Computed values

ZnSiN$_{2}$ (zinc silicon nitride) in No. 156
functional: PBE0
calculated band-gap energy: 2.93 eV